[r²SCAN+U] CoCrO3 in No. 148: calculated minimum direct energy gap = 2.42 eV
[r²SCAN+U] chromium antimonate (CrSbO4) in No. 109: maximum local magnetic moment = 2.41 Bohr magnetons, μ0M = 0.00 T, energy advantage of parallel spin alignment over the best alternative arrangement = -9 meV per magnetic atom
[r²SCAN+U] Ni2(AsO4)Cl in No. 141: magnetic moment per atom = 0.00 μ_B/atom
[r²SCAN linear response] La2NiO4 in I4/mmm: energy width of the spin-wave dispersion from a linear-response (LR) calculation = 178 meV, Curie-Weiss temperature from linear response = -543 K, spin-wave velocity (linear response) = 74.3 km s⁻¹ [lab value: La2NiO4 (phase not stated): Curie-Weiss temperature = -500 K (approximate, from high-temperature Curie-Weiss region above 200 K)]
[r²SCAN+U] manganese arsenide (MnAs) in No. 194: magnetic moment per atom = 2.00 μ_B/atom [lab value: saturation moment per atom = 1.7 μB (NiAs type, 0 K)]
[GGA-PBE] NaIn2AlF6 in Fm-3m: G = 11.6 GPa, Young's modulus = 32 GPa
[r²SCAN] Sm2O(O2)2 in No. 127: mean atomic volume = 13.8 Å³ per atom
[r²SCAN+rVV10] double perovskite Sr2CrRuO6 in No. 225: calculated band gap = 0.59 eV